Simulation summary

monoclinic PtNi2Co3 (C2, monoclinic), (001) surface plane, slab: large by RPBE → RPBE ΔE_ads(*O) 0.96 eV
orthorhombic Ir2Ru4Pt3Cu3O24 (Immm, orthorhombic) by r2SCAN (remark: the magnetic order is undecided) → magnetic moment per atom 0.04 Bohr magnetons per atom